We ran r²SCAN on the Sm/CdSe (10-10) metal-semiconductor junction and found that its interface energy per unit area is -3.11 J/m².

We ran r2SCAN+rVV10 on P41212 TeO2(101) on P63/mmc Co(10-11) (remark: an idealized interface; this method failed its lab check) and found that its inverse interface capacitance (electronic response only) is -2.5 m²/F and its EOT increase with ions held fixed is -0.9 angstrom.

We ran r2SCAN+rVV10 with HSE06 band edges on a Ba2ZrO4 (001)/BaMg2Bi2 (0001) heterostructure and found that its valence band discontinuity ΔE_v (positive if higher in Ba2ZrO4) is -4.10 eV and its conduction band discontinuity ΔE_c (positive if higher in Ba2ZrO4) is -0.06 eV.

When a SrIn2O4 (001)/AgInO2 (01-12) heterostructure is calculated with r2SCAN+rVV10 with HSE06 band edges, the valence band discontinuity ΔE_v (positive if higher in SrIn2O4) is -0.75 eV and the conduction band discontinuity ΔE_c (positive if higher in SrIn2O4) is 1.12 eV.

When the YNi/c-BN (110) metal-semiconductor junction is calculated with r2SCAN with HSE06 band edges (remark: this method failed its lab check), the electron Schottky barrier is 2.45 eV and the hole Schottky barrier is 3.33 eV.

We ran r²SCAN on sulfur replacing germanium or silicon at the interface of NiSi0.5Ge0.5(010) on Si0.5Ge0.5(001) (1.62×10¹⁴ cm⁻²) (remark: a lone dopant may differ; an idealized interface; this method failed its lab check) and found that its energy for Ge-site substitution in the Si0.5Ge0.5 interior with respect to the main interfacial site is 1.56 eV, its energy for Si-site substitution in the Si0.5Ge0.5 interior with respect to the main interfacial site is 1.74 eV, its energy of an interstitial in bulk Si0.5Ge0.5 relative to the main interface site is 1.80 eV, its energy change on moving the impurity from the main interface site to the Ge site in the 7th atomic layer of Si0.5Ge0.5 is 1.48 eV, its energy relative to the main interface site (Ge site, third atomic layer of Si0.5Ge0.5) is 1.01 eV and its relative energy E_rel at the germanium site in the 1st atomic plane of Si0.5Ge0.5 (main interface site taken as zero) is 0.19 eV.

When an In2Se3-tet/ZrNI van der Waals heterostructure is calculated with r2SCAN+rVV10 with HSE06 band edges, the conduction band discontinuity ΔE_c (positive if higher in In2Se3-tet) is 0.241 eV.

We ran r2SCAN+rVV10 with HSE06 band edges on the CaWO4 (001) (scheelite type)–Pt (111) interface and found that its electron Schottky barrier is 1.79 eV.

We ran r2SCAN+rVV10 on P-6m2 NbN(10-10) on C2/c ZnSiO3(010) and found that its shortest nearest-neighbor distance across the interface is 1.97 angstrom and its interface dipole is 0.49 eV.

When the Ga (010)–1L HfS2 interface is calculated with r2SCAN+rVV10, the W_ad (unrelaxed) is 0.540 J/m², the out-of-plane spacing between the 2D layer and the electrode is 2.43 angstrom, the WF of the contact is 4.814 eV and the sheet-induced vacuum level shift is 0.245 eV.

We ran r2SCAN+rVV10 on the Ni2Si (100) (Co2Si type)–Sn (100) interface and found that its ideal work of separation is 2.15 J/m², its work of adhesion (capped at twice the metal surface energy) is 1.19 J/m², its equilibrium contact angle is 0 ° and its vertical distance across the interface is 1.72 angstrom.

When YPt3 (100) on a Ca2Sn (001) substrate is calculated with r2SCAN+rVV10, the shortest nearest-neighbor distance across the interface is 2.59 angstrom and the interface dipole is 2.42 eV.

We ran r2SCAN+rVV10 on Fm-3m Co2MnSn(110) on P4/mmm TiAl(110) and found that its ideal work of separation is 3.31 J/m², its shortest nearest-neighbor distance across the interface is 2.37 angstrom and its V_CPD is 0.41 eV.

We ran HSE06 with spin–orbit coupling on the In0.3125Ga0.6875As0.5625Sb0.4375/Al0.9375Ga0.0625Sb interface, (110) orientation, at the in-plane lattice constant of Al0.9375Ga0.0625Sb (remark: a layer has next to no gap) and found that its conduction band discontinuity ΔE_c (positive if higher in Al0.9375Ga0.0625Sb) is 1.289 eV, its valence band discontinuity ΔE_v (positive if higher in In0.3125Ga0.6875As0.5625Sb0.4375) is 0.231 eV, its computed energy gap of In0.3125Ga0.6875As0.5625Sb0.4375 is -0.020 eV and its computed energy gap of Al0.9375Ga0.0625Sb is 1.500 eV.

When the Hf (0001)–1L MoS2 interface is calculated with r2SCAN+rVV10 with HSE06 band edges (remark: this method failed a lab check: a barrier's change between two contacts, against spectra), the electron Schottky barrier is 0.876 eV and the hole Schottky barrier is 1.202 eV.

When the Ti-ended Ti2SnC (0001) (211 MAX type)–Ir (001) interface is calculated with r2SCAN+rVV10, the vertical distance across the interface is 2.04 angstrom.